## GaTi₃C₂ in #194
DFT (r2SCAN) results
elongation of the equilibrium shape: 1.14
flatness of the equilibrium shape: 1
share of the equilibrium shape on its main form of face: 44 %
mean surface energy of the equilibrium shape: 2.27 J/m²
formation energy of a 5 nm particle: -0.693 eV per atom
sphericity of the equilibrium shape: 0.91